We ran rMS-RPBEl on LaZnGa in Ima2 (remark: doubtful: it includes the strain energy of another functional's geometry) and found that its formation enthalpy is -0.6 eV atom⁻¹.